Calculated properties

(110) O4RuTa surface (space group I41md), 4.8 Å thick film / r²SCAN / theoretical energy band gap: 0.23 eV
(001) SbSc2Se surface (space group Pnma), 13.4 Å thick film / HSE06 / theoretical energy band gap: 0.00 eV
(110) In4Rh5Zr surface (space group P4/mmm), 4.6 Å thick film / HSE06 / theoretical energy band gap: 0.00 eV
LaC8 (space group P6/mmm) / HSEsol / theoretical energy band gap: 0.00 eV
Se10Sn3Ti2 (space group C2/m), 2D sheet, 1L nanosheet / LDA / theoretical energy band gap: 0.00 eV
(001) AlCoTi surface (space group Cmcm), 6.0 Å thick film / HSE12s / theoretical energy band gap: 0.00 eV
La8Zn (space group I4/mmm) / HSE06 / theoretical energy band gap: 0.00 eV
(100) IrTa4 surface (space group I4/m), 7.1 Å thick film / BEEF-vdW / theoretical energy band gap: 0.00 eV